tetragonal RhLi₄O₄ (No. 136) by r2SCAN meta-GGA -> spin polarisation of a current along its best direction 0.0 %, largest altermagnetic splitting 0.00 eV, mean altermagnetic splitting 0.000 eV, lead of the best altermagnetic order over the best other -6.6 meV per magnetic atom